Simulation summary

## CH3OH adsorbed on Rh(111) precovered with 3.0 CH2CHCH2 per nm², 1.01 nm² cell
r²SCAN+rVV10//rev-vdW-DF2 results
remark: the same calculation in rev-vdW-DF2 missed its lab check on clean surfaces; the slab's lower magnetic state isn't used
adsorption energy ΔE_ads (exothermic negative): -0.58 eV

## CH3Br adsorbed on Si-terminated TaSi2(10-12)
RPBE//rev-vdW-DF2 results
remark: the same calculation in rev-vdW-DF2 missed its lab check
adsorption energy ΔE_ads (exothermic negative): 0.13 eV
E_form (ref. CH4(g), HBr(g), H2(g)): 0.97 eV

## COS on amorphous Al2O3 with 7.2 OH/nm², molecular adsorption, coverage 0.90 nm⁻²
r²SCAN+rVV10 results
remark: not checked against measurements; one small patch, and a learned potential made the glass; the surface is metastable, as it has a lower form
adsorbate binding energy E_b (more negative = stronger binding): -0.47 eV

## C2H6(ads) on Ru(10-11)
rev-vdW-DF2 results
remark: this method missed its lab check
adsorption energy ΔE_ads (exothermic negative): -0.36 eV
ΔE_form (ref. CH4(g) and H2(g)): 0.36 eV

## atomic F adsorbed on the clean InAs(110) surface, 0.64 adsorbates per nm²
RPBE-D3//r²SCAN+rVV10 results
remark: the same calculation in r2SCAN+rVV10 missed its lab check; a self-trapped state could be lower; the gap nearly closes, so it's sensitive to the cell and method
adsorbate binding energy E_b (more negative = stronger binding): -3.19 eV
adsorption energy relative to ½ F2: -2.21 eV

## ZnMe2 adsorbed on bare monoclinic ZrO2(-111), molecular adsorption, coverage 0.75 nm⁻²
HSE06-D3//r²SCAN+rVV10 results
remark: not checked against measurements
adsorbate binding energy E_b (more negative = stronger binding): -1.30 eV

## TiCl4 adsorbed on a free monolayer of h-BN, coverage 0.74 per nm², intact
RPBE-D3//r²SCAN+rVV10 results
remark: not checked against measurements
adsorbate binding energy E_b (more negative = stronger binding): -0.38 eV

## AlCl3 adsorbed on GaN(10-10), with one NH2 on each top Ga and one H on each top N, coverage 1.01 per nm², intact
rev-vdW-DF2//r²SCAN+rVV10 results
remark: not checked against measurements; counts from the monomer, though the vapour can be largely dimers
adsorbate binding energy E_b (more negative = stronger binding): -2.50 eV

## SiCl4 on the AlN(0001) surface with three F atoms per four top-layer Al, molecular adsorption, coverage 1.00 nm⁻²
ωB97M-V//r²SCAN+rVV10 results
remark: not checked against measurements; the slab has an unscreened polarization field; at best metastable, as a reacted form is lower in r2SCAN+rVV10; a bond of the surface opens
adsorbate binding energy E_b (more negative = stronger binding): -1.32 eV

## RuCp2 adsorbed on chlorinated monoclinic HfO2(-111), with 2.3 terminal Cl and 6.9 bridging Cl per nm², molecular adsorption, coverage 0.76 nm⁻²
RPBE-D3//r²SCAN+rVV10 results
remark: not checked against measurements
adsorbate binding energy E_b (more negative = stronger binding): -0.44 eV

## MeSO3H adsorbed on bare Mo(110), coverage 0.89 per nm², intact
vdW-DF2 results
remark: the same calculation in r2SCAN+rVV10 missed its lab check; at best metastable, as a reacted form is lower in r2SCAN+rVV10
adsorbate binding energy E_b (more negative = stronger binding): -0.64 eV

## ZrCp(NMe2)3 adsorbed on α-quartz SiO2(0001) with 9.7 geminal silanols per nm², molecular adsorption, coverage 0.70 nm⁻²
r²SCAN+rVV10 results
remark: this method missed its lab check
adsorbate binding energy E_b (more negative = stronger binding): -0.87 eV